First-principles data

ordered MgS0.2Se0.8 (No. 160) by PET-OMat-S (machine-learned potential) → lowest optical-branch frequency at the BZ center (negative for an imaginary mode) 35.24 cm-1